At the DFT (PBE) level, the (001) facet of NaCl-type CsI (15.3 Å thick) (remark: doubtful: it includes the strain energy of another functional's geometry) shows a surface energy σ of 0.06 J m⁻². At the MACE-MPA-0 (machine-learned potential) level, the (100) surface of WMoSi4 in C2/m (3.9 Å film) shows a surface energy σ of 2.16 J m⁻². At the PBEsol+D3 level, the (11-20) facet of CuPt-ordered GaP0.5As0.5 (7.8 Å thick) shows a surface energy σ of 0.92 J m⁻². According to PET-OMat-S (machine-learned potential), the (100) facet of CsPbBr3 in I4/mcm, no. 140 (8.3 Å thick) has a surface energy σ of 0.08 J m⁻². According to revPBE, the (001) surface of rock-salt TaC in Fm-3m (4.4 Å film) (remark: doubtful: it includes the strain energy of another functional's geometry) has a surface energy σ of 1.67 J m⁻². Measurements on TaC (phase not stated) find a mean surface energy of 1.29 J/m² (1373 K). At the r2SCAN meta-GGA level, the (001) surface of SrRuO3 in Pnma (11.2 Å film) (remark: doubtful: it includes the strain energy of another functional's geometry) shows a surface energy σ of 1.34 J m⁻². According to DFT (PBE), the (100) facet of TiSi in Cmmm, no. 65 (5.5 Å thick) has a surface energy σ of 1.63 J m⁻². At the PBE+rVV10L level, the (001) facet of fcc Tc (7.7 Å thick) (remark: doubtful: it includes the strain energy of another functional's geometry) shows a surface energy σ of 3.41 J m⁻². According to PW91, the (001) surface of PdSi in P4/nmm (5.0 Å film) (remark: doubtful: it includes the strain energy of another functional's geometry) has a surface energy σ of 0.93 J m⁻². According to DFT (PBE), the (010) facet of GdScSi2 in Amm2, no. 38 (6.3 Å thick) has a surface energy σ of 1.57 J m⁻². At the DFT (PBEsol) level, the (010) facet of Na6ZnSn2 in C2/m, no. 12 (8.1 Å thick) shows a surface energy σ of 0.44 J m⁻². According to WC, the (11-20) surface of B3PAsSb in P3m1 (6.8 Å film) (remark: doubtful: it includes the strain energy of another functional's geometry) has a surface energy σ of 1.42 J m⁻². At the DFT-LDA level, the (110) facet of TiCoCu2 in Pmmm, no. 47 (4.3 Å thick) (remark: doubtful: it includes the strain energy of another functional's geometry) shows a surface energy σ of 2.09 J m⁻². At the MACE-MPA-0 (machine-learned potential) level, the (010) facet of ZrSiN2O in Cc, no. 9 (11.5 Å thick) shows a surface energy σ of 1.28 J m⁻². At the PET-OMat-S (machine-learned potential) level, the (010) surface of TaNbO5 in Cm (9.6 Å film) shows a surface energy σ of 0.71 J m⁻². At the DFT (PBE) level, the (001) facet of pyrite-type CdSe2 (13.5 Å thick) shows a surface energy σ of 0.16 J m⁻². According to DFT (PBE), the (110) facet of Fe2CoPd in P4/mmm, no. 123 (5.8 Å thick) has a surface energy σ of 1.95 J m⁻². At the DFT (PBE) level, the (110) facet of Ru in Fm-3m, no. 225 (6.7 Å thick) shows a surface energy σ of 2.79 J m⁻². At the PBE+D3 level, the (11-20) surface of CaCd2P2 in P-3m1 (8.5 Å film) (remark: doubtful: it includes the strain energy of another functional's geometry) shows a surface energy σ of 1.03 J m⁻². According to r2SCAN meta-GGA, the (010) facet of marcasite-type RuSb2 (6.7 Å thick) (remark: doubtful: it includes the strain energy of another functional's geometry) has a surface energy σ of 1.14 J m⁻². According to DFT (PBEsol), the (001) facet of HfSnSe4 in I4_1/a, no. 88 (13.7 Å thick) has a surface energy σ of 0.49 J m⁻². At the DFT (PBE) level, the (100) surface of W2MoSi6 in C2/m (11.8 Å film) (remark: doubtful: it includes the strain energy of another functional's geometry) shows a surface energy σ of 2.45 J m⁻². According to r²SCAN+rVV10, the (001) facet of NiNbO4 in P2/c, no. 13 (7.5 Å thick) (remark: doubtful: it includes the strain energy of another functional's geometry) has a surface energy σ of 1.50 J m⁻². According to optB88-vdW, the (010) facet of MgZn2S3 in Cm, no. 8 (5.7 Å thick) has a surface energy σ of 0.78 J m⁻². At the PET-OMat-S (machine-learned potential) level, the (100) surface of IrPdSi2 in Pmn21 (5.2 Å film) shows a surface energy σ of 1.67 J m⁻². At the PET-OMat-S (machine-learned potential) level, the (100) facet of Ni2Al5 in C2/m, no. 12 (8.9 Å thick) shows a surface energy σ of 1.05 J m⁻². According to PET-MAD-S 1.6 (machine-learned potential), the (010) surface of TaW in Cmmm (9.3 Å film) has a surface energy σ of 2.92 J m⁻². According to DFT (PBE), the (110) facet of chalcopyrite AgGaTe2 (8.9 Å thick) (remark: doubtful: it includes the strain energy of another functional's geometry) has a surface energy σ of 0.20 J m⁻². At the r2SCAN meta-GGA level, the (100) surface of RuCoGeSi in P21 (4.6 Å film) (remark: doubtful: it includes the strain energy of another functional's geometry) shows a surface energy σ of 1.74 J m⁻². At the MACE-MPA-0 (machine-learned potential) level, the (100) facet of ordered Ge0.5Si0.5O2 in Cmmm, no. 65 (12.1 Å thick) shows a surface energy σ of 1.09 J m⁻². According to DFT (PBE), the (110) facet of IrCo2Ni in Pmmm, no. 47 (6.3 Å thick) (remark: not the ground state) has a surface energy σ of 1.99 J m⁻². At the MACE-MPA-0 (machine-learned potential) level, the (11-20) facet of TiNiSi4 in R-3m, no. 166 (7.3 Å thick) shows a surface energy σ of 1.52 J m⁻².